Computed values

Q: What does r2SCAN+rVV10 give for the reaction O-H* + HfCl4 → O-HfCl3* + HCl at a full inhibitor layer of bis(dimethylamino)dimethylsilane (bound by SiMe2(NMe2)2 + H* → SiC4H12N* + C2H7N; 1.4 per nm²) on Cu2O(100) with 5.6 bridging OH/nm² (model of native copper oxide) (1.43 nm² cell)?
A: The transition-state H–Cl distance (reacting atoms) is 1.36 Å, the shorter of the two Hf-O distances involved in the reaction at the transition state is 1.99 Å, the longer of the two reacting Hf-O distances at the TS is 2.29 Å, the transition-state O–H distance (reacting atoms) is 1.69 Å and the transition-state Hf–Cl distance (reacting atoms) is 2.76 Å.

Task: estimate the r2SCAN+rVV10 result for the reaction O-H* + MoO2Cl2 → O-MoO2Cl* + HCl at a full inhibitor layer of benzotriazole (bound by benzotriazole + OH* → C6H4N3* + H2O; 2.1 per nm²) on amorphous SiO2 with 4.1 OH per nm² (1.45 nm² cell) (remark: one patch of a glass that a learned potential made; the slab has a lower form).
Answer: transition-state H–Cl distance (reacting atoms) 1.53 Å, transition-state Mo–O distance (reacting atoms) 2.01 Å, r_TS(O–H), shortest of 3 reacting contacts 1.06 Å, d(O–H)_TS, longest of 3 reacting pairs 1.38 Å and transition-state Mo–Cl distance (reacting atoms) 2.64 Å

Q: What does r2SCAN+rVV10 give for the reaction O-H* + HfCl4 → O-HfCl3* + HCl at a full inhibitor layer of 3-hexyne (bound by hexyne + H* → C6H11*; 2.5 per nm²) on amorphous HfO2 with 6.7 OH per 100 Å² of surface (1.19 nm² cell) (remark: includes a rearrangement of the surface; one patch of a glass that a learned potential made)?
A: The transition-state H–Cl distance (reacting atoms) is 1.29 Å, the transition-state Hf–O distance (reacting atoms) is 1.96 Å, the r_TS(O–H), shortest of 3 reacting contacts is 0.98 Å, the d(O–H)_TS, longest of 3 reacting pairs is 4.20 Å and the transition-state Hf–Cl distance (reacting atoms) is 3.01 Å.

Task: estimate the r2SCAN+rVV10 result for the reaction O-H* + MoO2Cl2 → O-MoO2Cl* + HCl at a full inhibitor layer of ethanol (bound by EtOH + OH* → C2H5O* + H2O; 5.4 per nm²) on amorphous Al2O3 with 7.2 OH per 100 Å² of surface (1.11 nm² cell) (remark: one patch of a glass that a learned potential made; the slab has a lower form).
Answer: transition-state H–Cl distance (reacting atoms) 1.45 Å, transition-state Mo–O distance (reacting atoms) 2.19 Å, transition-state O–H distance (reacting atoms) 1.35 Å and transition-state Mo–Cl distance (reacting atoms) 3.08 Å

Q: What does r2SCAN+rVV10 give for the reaction O-H* + MoCl5 → O-MoCl4* + HCl at a full inhibitor layer of acetic acid (bound by AcOH + OH* → C2H3O2* + H2O; 3.9 per nm²), less one molecule per cell, on amorphous Ta2O5 with 4.7 OH per 100 Å² of surface (1.27 nm² cell) (remark: one patch of a glass that a learned potential made; the slab has a lower form)?
A: The transition-state H–Cl distance (reacting atoms) is 1.53 Å, the transition-state Mo–O distance (reacting atoms) is 1.85 Å, the transition-state O–H distance (reacting atoms) is 1.24 Å and the transition-state Mo–Cl distance (reacting atoms) is 2.76 Å.

Task: estimate the r2SCAN+rVV10 result for the reaction O-H* + MoO2Cl2 → O-MoO2Cl* + HCl at a full inhibitor layer of butanethiol (bound by BuSH + OH* → C4H9S* + H2O; 2.7 per nm²), less one molecule per cell, on amorphous TiO2 with 4.1 OH per 100 Å² of surface (1.46 nm² cell) (remark: one patch of a glass that a learned potential made).
Answer: transition-state H–Cl distance (reacting atoms) 1.42 Å, transition-state Mo–O distance (reacting atoms) 1.89 Å, transition-state O–H distance (reacting atoms) 1.41 Å and transition-state Mo–Cl distance (reacting atoms) 2.74 Å